{"formula": "orthorhombic Y3ZrAs4", "sg": "Cmmm", "case": "P_As center (next to 4 Y and 2 Zr), 1/16 substitution", "xc": "r2SCAN+SOC", "remark": "doubtful: it includes the strain energy of another functional's geometry", "substitution energy [eV]": -0.15}
{"formula": "InSb2S4F", "case": "As_Sb center (5-fold site) in a sheet, 1/8 substitution", "xc": "SevenNet-l3i5 (machine-learned potential)", "substitution energy [eV]": 0.24}
{"formula": "β-Ti3Au", "sg": "Pm-3n", "case": "Pt_Ti center, 1/24 substitution", "xc": "r2SCAN", "substitution energy [eV]": -1.19}
{"formula": "monoclinic CsAgTeS3", "sg": "P2_1/c", "case": "Pb_Ag center, 1/4 substitution", "xc": "r2SCAN", "remark": "doubtful", "substitution energy [eV]": 0.57}
{"formula": "monoclinic CaV2O6", "sg": "C2/m", "case": "C_O center (site 3 of 3), 1/18 substitution", "xc": "AM05", "remark": "doubtful: it includes the strain energy of another functional's geometry", "substitution energy [eV]": 8.55}
{"formula": "tetragonal YRh4CuGa2", "sg": "P4/mmm", "case": "Cd_Ga center (14-fold site), 1/8 substitution", "xc": "r2SCAN", "substitution energy [eV]": 1.15}
{"formula": "rhombohedral Al5PAsSb3", "sg": "R3m", "case": "Si_Al center (next to 3 P and 1 Sb), 1/20 substitution", "xc": "r2SCAN", "substitution energy [eV]": 2.03}
{"formula": "monoclinic LuTaO4", "sg": "C2/m", "case": "S_O center (next to 1 Lu and 2 Ta), 1/24 substitution", "xc": "HSE06", "substitution energy [eV]": 4.07}
{"formula": "monoclinic Sr3Au2Al7", "sg": "C2/m", "case": "Hg_Al center (7-fold site), 1/21 substitution", "xc": "r2SCAN", "substitution energy [eV]": 0.14}
{"formula": "orthorhombic Ir2Si", "sg": "Pnma", "case": "Sn_Si center, 1/8 substitution", "xc": "HSE06", "substitution energy [eV]": 2.37}
{"formula": "tetragonal InGa2As2Sb", "sg": "I-4m2", "case": "Be_Ga center, 1/10 substitution", "xc": "r2SCAN", "remark": "doubtful", "substitution energy [eV]": 0.69}
{"formula": "rhombohedral Zr4NbNi5Sn5", "sg": "R3m", "case": "Ge_Sn center (site 5 of 5), 1/15 substitution", "xc": "HSE06", "substitution energy [eV]": -0.16}
{"formula": "K3NaZn2Sn2", "sg": "Pm", "case": "Sr substituting for K (site 3 of 3), 1 in 12", "xc": "optB88-vdW", "remark": "doubtful: it includes the strain energy of another functional's geometry", "substitution energy [eV]": -0.27}
{"formula": "rhombohedral LaPdAuIn", "sg": "R3m", "case": "Cd_Au center, 1/8 substitution", "xc": "PBEsol", "substitution energy [eV]": 0.66}
{"formula": "orthorhombic Hf4TiC2N3", "sg": "Immm", "case": "P_C center, 1/6 substitution", "xc": "MACE-MPA-0 (machine-learned potential)", "substitution energy [eV]": 1.42}
{"formula": "trigonal FeCo3Ni8", "sg": "P-31m", "case": "Au_Ni center (next to 3 Fe and 9 Ni), 1/24 substitution", "xc": "SevenNet-l3i5 (machine-learned potential)", "substitution energy [eV]": 0.68}